Computed values

According to HSE06, P21/c monoclinic HfO2 with 6.25% Al and 6.25% Sc cation-site substitution and 3.12% compensating O-site vacancies (fully relaxed Hf28Al2Sc2O62 supercell, one special quasi-random structure) (remark: not checked against measurements) has a shortest edge of the pseudocubic cell of 5.131 Å, a middle edge of the pseudocubic cell of 5.138 Å and a longest edge of the pseudocubic cell of 5.273 Å.
At the r2SCAN level, Ge [Fd-3m] (sheared along [11-2] on (111) with all other stress components relaxed to a constant 2 GPa hydrostatic tension, stress and strain in excess of their hydrostatic values) shows a true shear stress (at 21% shear strain) of 5.89 GPa, a true shear stress (at 24.5% shear strain) of 6.17 GPa, a true shear stress (at 28% shear strain) of 6.34 GPa, a true shear stress (at 31.5% shear strain) of 6.35 GPa, a true shear stress (at 35% shear strain) of 6.32 GPa and a true shear stress (at 38.5% shear strain) of 6.26 GPa.
According to RPBE, WSi2 [I4/mmm] (C11b structure, under a constant hydrostatic pressure of 8 GPa, in tension along [100], other stresses relaxed, stress and strain counted from the hydrostatic state) has a true tensile stress (at 1% tensile strain) of 4.01 GPa, a true tensile stress (at 2.5% tensile strain) of 9.58 GPa, a true tensile stress (at 5% tensile strain) of 17.9 GPa, a true tensile stress (at 7.5% tensile strain) of 25.0 GPa, a true tensile stress (at 10% tensile strain) of 31.0 GPa and a true tensile stress (at 12.5% tensile strain) of 35.9 GPa.
At the RPBE//rev-vdW-DF2 level, adsorbed MoNI3 on β-phase Mo2N(001) with a mixed Mo–N termination (remark: the same calculation in rev-vdW-DF2 missed its lab check; the program warned about an electronic state; some starts fell apart, so it may be short-lived) shows a formation energy (against Mo(s), HI(g), NH3(g) and H2(g)) of -3.54 eV.
At the scalar-relativistic CCSD(T) level, an isolated Cs⁰–Hf⁰ atom pair (vs. Ecm, classical scattering on the repulsive part of V(r), lowest state found) (remark: not checked against measurements; less sure, as one determinant describes the pair poorly) shows a momentum-transfer cross section (at 100 eV) of 6.05 Å² and a momentum-transfer cross section (at 300 eV) of 3.80 Å².
At the r2SCAN level, an O atom (bonded to 2 Ga and 1 Zn; 3.58 Å from the defect) at interstitial H (charge -1; as H on metal; nearest metals Ga at 1.5 Å and In at 3.3 Å) in low-density amorphous InGaZnO4 (4.75 g/cm³) (remark: such values missed their lab check; a learned potential made the glass; usually not the lowest form at this charge) shows a quadrupole coupling C_Q of ¹⁷O of 3.97 MHz and a field-gradient asymmetry η of 0.88.
According to optB88-vdW//rev-vdW-DF2, NH3* + O* → NH2* + OH* on the N-terminated ε-TaN(10-11) surface (remark: not checked against measurements) has a reaction energy (each species adsorbed separately) of -0.11 eV.
At the CCSD(T)//ωB97X-D3(BJ) level, the gas-phase dissociative electron attachment e⁻ + GaH3(NMe3) → GaH2(NMe3)⁻ + H (remark: not checked against measurements) shows a thermochemical threshold energy at 0 K of 3.11 eV.
At the LAK level, B20 AlPt (remark: not checked against measurements) shows a product ρλ of resistivity and mean free path (constant mean free path) of 39.8 ×10⁻¹⁶ Ω m².
According to PBEsol + Boltzmann transport with a constant relaxation time, Zr5Sb3Se [P6_3/mcm] (r2SCAN-optimized geometry) (remark: the same calculation in r2SCAN missed its lab check on Hall coefficients for a constant mean free path) has an ordinary weak-field Hall coefficient at 295 K (negative if electron-like) (field along a) of -0.884 ×10⁻¹⁰ m³/C, an ordinary weak-field Hall coefficient at 295 K (negative if electron-like) (field along c) of 7.19 ×10⁻¹⁰ m³/C and an ordinary weak-field Hall coefficient at 295 K (negative if electron-like) (averaged over directions) of 1.81 ×10⁻¹⁰ m³/C.
According to HSE06 on r²SCAN+rVV10 geometries, a 4-layer stack of MoSe2 in AbA BaB AcA CaC stacking (sites lettered from the bottom, anions in capitals) (remark: not checked against measurements) has a valence band maximum relative to the vacuum above (at Γ) of -5.471 eV, a share of the valence band maximum on layer 1 from the bottom of 6 %, a share of the valence band maximum on layer 2 from the bottom of 33 %, a share of the valence band maximum on layer 3 from the bottom of 47 %, a share of the valence band maximum on layer 4 from the bottom of 13 % and a conduction band minimum relative to the vacuum above (at 0.56 of the way from Γ to K) of -3.937 eV.
At the rev-vdW-DF2 level, the band of the umbrella of CH3 bonded to Ru and Si (2 modes per cell) at the reacting site before the step Cl* + SiMe3* → SiMe3Cl (earlier: SiMe3Cl dissociates at its bond to Cl) on clean Ru(0001) surface (1.0 nm² surface cell) (remark: not checked against measurements) shows an infrared intensity (per cell, field normal to the surface) of 1.3 km/mol.
According to PBE0-D3(BJ)//ωB97X-D3(BJ), the reactant complex of the gas-phase abstraction Pt(CH3)2(cod) + OH → Pt(CH2)(CH3)(cod) + H2O (doublet; cod: 1,5-cyclooctadiene) (remark: not checked against measurements) has an enthalpy at 298 K relative to the separated reactants of -90.5 kJ/mol.
At the r2SCAN level, Ti substituting for Co at the coincidence interface of Si-terminated CoSi2(111) with Ta-terminated WC-type TaN(0001) (lowest-energy site, one solute atom per 0.86 nm², 7:12 surface unit cell match, twist angle 10.9°, TaN strain -2.2% and -2.2%) (remark: an idealized interface, with no sites tried inside the TaN) shows a shortest Ti-Si distance from the solute of 2.54 Å, a shortest Ti-Ta distance from the solute of 2.81 Å, a shortest Ti-Co distance from the solute of 3.32 Å, a Bader charge of the Ti solute of 1.25 e, a Hirshfeld magnetic moment of the Ti solute of 0.00 μB and a Voronoi volume of the Ti solute of 15.9 Å³.
According to HSE06 on r²SCAN+rVV10 geometries, a vacuum-separated Hf0.5Zr0.5O2 (110) slab containing 3 cation planes and constructed from the nonpolar orthorhombic structure (space group Pbcn) (pristine surface, alternating planes of hafnium and zirconium, indexed using lattice parameters 5.0, 5.7 and 5.2 Å) (remark: not checked against measurements; the k-mesh can miss a band edge) has an electron affinity (from the bulk band edge, mean of both faces) of 1.33 eV.
According to r²SCAN+rVV10//rev-vdW-DF2, the reaction cyclo[CH(SiH3)CHCHCHCH]* → cyclo[CH(SiH2)CHCHCHCH]* + H* on Si-terminated C49-TiSi2(021) (axes a < c < b) (remark: the same calculation in rev-vdW-DF2 missed its lab check) has an activation barrier from the adsorbed reactant of 0.52 eV and an energy of the transition state relative to the gas-phase reactant of -1.46 eV.
At the HSE06 level, wurtzite AlN with 4.17% Sb on the cation sublattice (fully relaxed Al46Sb2N48 supercell, one special quasi-random structure) shows a longitudinal sound speed along c at open circuit of 10.35 km/s.
At the ωB97X-D3(BJ) level, gaseous Mg(OH)(OEt)⁺ (doublet, cation of: ethoxo(hydroxo)magnesium) shows a shortest Mg-O distance (center to ligand) of 1.721 Å, a longest Mg-O distance (center to ligand) of 1.946 Å and a O-Mg-O angle of 176 degrees.
At the r2SCAN level, the asymmetric 46.4° grain boundary (12 -11 5)/(16 -3 -5) (Σ29) in fcc Cu shows a radius of the largest interstitial hole, to the nearest nucleus of 1.95 Å.
According to transition-state theory with Eckart tunneling on ωB97M-V//ωB97X-D3(BJ), the gas-phase reaction MoOF4 + Si(OOH)(OSiH3)3 → Mo(OOSi(OSiH3)3)(OH)F4 (second reactant: a molecular model of a hydroperoxide; surface modeled: silica) (remark: not checked against measurements; another of the model's groups binds in the highest saddle, which may lie too low) has a log10 of the rate constant in cm³ molecule⁻¹ s⁻¹ (100 °C, high-pressure limit) of -28.8, a log10 of the rate constant in cm³ molecule⁻¹ s⁻¹ (200 °C, high-pressure limit) of -26.4, a log10 of the rate constant in cm³ molecule⁻¹ s⁻¹ (300 °C, high-pressure limit) of -24.8 and a log10 of the rate constant in cm³ molecule⁻¹ s⁻¹ (400 °C, high-pressure limit) of -23.5.
At the ωB97M-V without VV10//ωB97X-D3(BJ) level, gaseous TaCl5(NCMe) (name: (acetonitrile)pentachlorotantalum) shows a dipole moment of 7.86 D.
According to r²SCAN with semicore states, an O atom (bonded to 3 In and 1 Ga at 1.88 to 2.34 Å) in amorphous In-Ga mixed oxide with a molar In-to-Ga ratio of 3:1 (pristine, quenched model 4) (remark: such values missed their lab check; a learned potential made the glass) has a quadrupole coupling C_Q of ¹⁷O of -3.01 MHz.
At the r²SCAN on HSE06 geometries level, C substituting for O (C_O) in monoclinic HfO2 [P2_1/c] (charge +1, spin 1/2, on the O site with 3 Hf at a mean 2.08 Å, about C1 symmetry, nucleus: O with 1 C at 1.46 Å and 3 Hf at 2.20 to 2.22 Å, 1.46 Å from the atom with the most spin) shows a quadrupole coupling eQVzz/h of ¹⁷O of -7.47 MHz and a net spin on the atom (in its Voronoi cell) of 0.071 electrons.
According to rev-vdW-DF2, adsorbed RhF on Rh(111) with preadsorbed I at 4.0 atoms/nm² (supercell area of 1.01 nm²) has a net Bader charge on the adsorbate of -0.24 e, a work function change on adsorption of 0.54 eV and a highest harmonic wavenumber of the adsorbate of 527 cm-1.